r²SCAN ΔSCF run on CuAu-I ordered InGaAs2 (space group P-4m2), Sn on In's site next to a vacancy of In, In and Ga in alternate (001) planes (the real alloy is mostly random), charge -2, atom: Sn with 4 As at 2.61 to 2.65 Å, part of the defect (remark: such values missed their lab check, which had only other elements; one k-point can split like atoms by about 0.3 eV) finished: Sn 3d core-level shift with respect to Sn_In in the +1 charge state = -0.77 eV, Sn 3d BE shift due to initial-state effects, relative to the Sn-on-In defect at q = +1 = -0.76 eV, final-state contribution to the Sn 3d core-level shift relative to Sn on the In site in charge state +1 = -0.01 eV
r²SCAN ΔSCF run on diamond (carbon), beryllium at a substitutional site next to tin at a substitutional site (Be_C–Sn_C), charge 0, atom: Sn with 6 C at 1.96 to 2.30 Å and 1 Be at 2.06 Å, part of the defect (remark: such values missed their lab check, which had only other elements; one k-point can split like atoms by about 0.3 eV) finished: Sn 3d core-level shift with respect to Sn_C in the 0 charge state = 0.27 eV, Sn 3d BE shift due to initial-state effects, relative to the Sn-on-C defect at q = 0 = 0.17 eV, final-state contribution to the Sn 3d core-level shift relative to Sn on the C site in charge state 0 = 0.10 eV
r²SCAN ΔSCF run on α-tin monoxide (space group P4/nmm), yttrium on the tin site next to a tin vacancy (Y_Sn–V_Sn), charge -1, atom: Sn with 3 O at 2.11 to 2.18 Å, 2.2 Å from the defect (remark: such values missed their lab check, which had only other elements) finished: Sn 3d binding energy shift with respect to the pristine bulk = -0.31 eV, Sn 3d BE shift due to initial-state effects, relative to the perfect lattice = -0.16 eV, final-state contribution to the Sn 3d core-level shift relative to the perfect crystal = -0.15 eV
r²SCAN ΔSCF run on zinc blende gallium arsenide, tin on the gallium site next to an arsenic vacancy (Sn_Ga–V_As), charge +2, atom: Sn with 3 As at 2.69 to 2.70 Å, part of the defect (remark: such values missed their lab check, which had only other elements; one k-point can split like atoms by about 0.3 eV) finished: Sn 3d core-level shift with respect to Sn_Ga in the +1 charge state = -0.38 eV, Sn 3d BE shift due to initial-state effects, relative to the Sn-on-Ga defect at q = +1 = -0.35 eV, final-state contribution to the Sn 3d core-level shift relative to Sn on the Ga site in charge state +1 = -0.03 eV